1. TiAg [Pmma]: LDA (VWN) (remark: doubtful: the result may owe much to the strain of another method's geometry) net moment 0.30 μB per atom
2. Ba2RuNbO6 [Fm-3m]: SevenNet-l3i5 (machine-learned potential) volume 13.9 Å³ per atom
3. In2SeS, sheet: r2SCAN+D3(BJ) (remark: doubtful) ionization potential 6.35 eV
4. BaSrAu2Si2 [P-6m2], 1 + 1 superlattice: GGA-PBEsol volume 25.1 Å³ per atom
5. MnFe3PdNi [Pm]: OFR2 density of states within about 0.4 eV of the Fermi level 1.111 states/eV per atom, spin polarisation near the Fermi level -14.97 %, largest spin moment on one atom 2.729 μB
6. TaMoRhCu5 [Amm2], 1 + 1 superlattice: GGA-PBEsol volume 13.0 Å³ per atom
7. CuHg2GaS4 [I-42m]: r²SCAN (remark: doubtful: the gap is so narrow that the bands may be inverted) hole mass (harmonic mean over directions) 1.817 m_e
8. MoAsP [Pmc2_1], 1 + 1 superlattice: HSE energy of formation -0.43 eV per atom
9. Ta4WRu3 [P4/mmm]: PET-MAD-S 1.6 (machine-learned potential) shear modulus (Hill average) 77.29 GPa, Young's modulus (Hill average) 205.4 GPa, elastic constant C11 281.2 GPa, elastic constant C12 172.3 GPa, elastic constant C13 147.9 GPa, elastic constant C33 297.2 GPa
10. Ti4CN [I-4m2], 1 + 1 superlattice: CHGNet 0.3.0 (machine-learned potential) volume 12.9 Å³ per atom
11. MnNiSeS [Pmm2], 1 + 1 superlattice: rev-vdW-DF2 density of states within about 0.4 eV of the Fermi level 0.701 states/eV per atom
12. cubic cerium dioxide: r2SCAN+D3(BJ)-ATM energy of formation -3.74 eV per atom [experiment: formation enthalpy -1089 kJ/mol (298 K)]